| Crystal | Case | Theory | Remark | Result |
|---|---|---|---|---|
| Ta-doped Σ13 (510)[001] symmetric tilt GB in fcc Cu | areal solute density 1.02 atoms/nm² | PBEsol | the same calculation in r2SCAN missed its lab check | lowest segregation energy E_seg,min with respect to the most stable solute site in bulk Cu (negative if bound) -1.09 eV |
| zinc diffusion along the CSL heterointerface of Cu(111) and β-phase Si₃N₄(0001) | coincidence-site match of 9:1 surface cells, θ = 0°, Si₃N₄ strain -0.3%, -0.3% | r2SCAN | this method missed its lab check; an idealized interface | segregation energy relative to the most stable site in bulk Cu (negative = favourable) -0.11 eV |